DFT results

Within PBEsol, Ge3Te (P4/mmm, #123) is found to have a free-carrier plasma energy averaged over all directions of 7.981 eV, a ħω_p,ab of 7.654 eV, an unscreened plasma frequency along c of 8.597 eV, a ρ_0λ averaged over transport directions of 10.07 10⁻¹⁶ Ω m², an in-plane ρ_0 × λ (⊥ c) of 10.76 10⁻¹⁶ Ω m² and a ρ × λ parallel to the c axis of 8.925 10⁻¹⁶ Ω m².

Within PBEsol, Hf3SnH (Pm-3m, #221) is found to have a free-carrier plasma energy averaged over all directions of 3.622 eV, a ρ_0λ averaged over transport directions of 11.93 10⁻¹⁶ Ω m² and a Hill-averaged Poisson ratio of 0.383.

ZrNi2As2 (P-3m1, #164) was studied in PBEsol, where its free-carrier plasma energy averaged over all directions equals 4.859 eV, its ħω_p,ab equals 4.791 eV, its unscreened plasma frequency along c equals 4.994 eV, its ρ_0λ averaged over transport directions equals 10.32 10⁻¹⁶ Ω m², its in-plane ρ_0 × λ (⊥ c) equals 10.69 10⁻¹⁶ Ω m² and its ρ × λ parallel to the c axis equals 9.643 10⁻¹⁶ Ω m².

Within r2SCAN, Pd2InGa (P4/mmm) is found to have a free-carrier plasma energy averaged over all directions of 7.327 eV, a ħω_p,ab of 7.603 eV, a ρ_0λ averaged over transport directions of 9.293 10⁻¹⁶ Ω m², an in-plane ρ_0 × λ (⊥ c) of 8.509 10⁻¹⁶ Ω m² and a ρ × λ parallel to the c axis of 11.39 10⁻¹⁶ Ω m².

Within r²SCAN+rVV10, AgAl5 (C2/m, #12) (remark: doubtful) is found to have a free-carrier plasma energy averaged over all directions of 9.216 eV and a ρ_0λ averaged over transport directions of 7.237 10⁻¹⁶ Ω m².

Within r2SCAN, Y4O (Pm-3m, #221) (with the lattice vectors of La4O) is found to have a free-carrier plasma energy averaged over all directions of 3.312 eV and a ρ_0λ averaged over transport directions of 12.46 10⁻¹⁶ Ω m².

BaSn2 (P63/mmc) was studied in r2SCAN (remark: doubtful), where its free-carrier plasma energy averaged over all directions equals 1.732 eV and its unscreened plasma frequency along c equals 1.481 eV.

YIr (P63/mmc, #194) was studied in r2SCAN (remark: doubtful: two programs disagree under PBEsol), where its free-carrier plasma energy averaged over all directions equals 4.755 eV.

Within r2SCAN, CaLuRh2 (P4/mmm, #123) is found to have a free-carrier plasma energy averaged over all directions of 5.739 eV, a ħω_p,ab of 5.838 eV, an unscreened plasma frequency along c of 5.535 eV, a ρ_0λ averaged over transport directions of 13.50 10⁻¹⁶ Ω m², an in-plane ρ_0 × λ (⊥ c) of 13.08 10⁻¹⁶ Ω m² and a ρ × λ parallel to the c axis of 14.41 10⁻¹⁶ Ω m².

Within PBEsol, ScRhNiZn (F-43m, #216) is found to have a free-carrier plasma energy averaged over all directions of 3.810 eV, a ρ_0λ averaged over transport directions of 12.80 10⁻¹⁶ Ω m² and a Hill-averaged Poisson ratio of 0.390.

Within r2SCAN, NiCuIn4 (I422, #97) is found to have a free-carrier plasma energy averaged over all directions of 7.224 eV, a ħω_p,ab of 7.336 eV, an unscreened plasma frequency along c of 6.994 eV, a ρ_0λ averaged over transport directions of 9.443 10⁻¹⁶ Ω m², an in-plane ρ_0 × λ (⊥ c) of 9.604 10⁻¹⁶ Ω m² and a ρ × λ parallel to the c axis of 9.138 10⁻¹⁶ Ω m².

Within r2SCAN, AlYPd2 (P4/mmm, #123) is found to have a free-carrier plasma energy averaged over all directions of 5.870 eV, a ħω_p,ab of 5.825 eV, an unscreened plasma frequency along c of 5.959 eV, a ρ_0λ averaged over transport directions of 10.45 10⁻¹⁶ Ω m², an in-plane ρ_0 × λ (⊥ c) of 10.73 10⁻¹⁶ Ω m² and a ρ × λ parallel to the c axis of 9.917 10⁻¹⁶ Ω m².

V3CN2 (Immm, #71) was studied in r2SCAN (remark: doubtful), where its free-carrier plasma energy averaged over all directions equals 5.814 eV and its ρ_0λ averaged over transport directions equals 6.110 10⁻¹⁶ Ω m².

Within PBEsol, BaNiIn (P63/mmc, #194) is found to have a free-carrier plasma energy averaged over all directions of 4.210 eV, a ħω_p,ab of 4.544 eV, an unscreened plasma frequency along c of 3.446 eV, a ρ_0λ averaged over transport directions of 14.98 10⁻¹⁶ Ω m², an in-plane ρ_0 × λ (⊥ c) of 13.80 10⁻¹⁶ Ω m² and a ρ × λ parallel to the c axis of 18.06 10⁻¹⁶ Ω m².

Within PBEsol, LaAuCdGe2 (I-4m2, #119) is found to have a free-carrier plasma energy averaged over all directions of 4.873 eV, a ħω_p,ab of 3.856 eV, an unscreened plasma frequency along c of 6.441 eV, a ρ_0λ averaged over transport directions of 13.39 10⁻¹⁶ Ω m², an in-plane ρ_0 × λ (⊥ c) of 21.95 10⁻¹⁶ Ω m² and a ρ × λ parallel to the c axis of 7.524 10⁻¹⁶ Ω m².

Within PBEsol, TaCuGe (P63/mmc, #194) is found to have a free-carrier plasma energy averaged over all directions of 4.206 eV, a ħω_p,ab of 3.424 eV, an unscreened plasma frequency along c of 5.443 eV, a ρ_0λ averaged over transport directions of 12.03 10⁻¹⁶ Ω m², an in-plane ρ_0 × λ (⊥ c) of 15.06 10⁻¹⁶ Ω m² and a ρ × λ parallel to the c axis of 8.573 10⁻¹⁶ Ω m².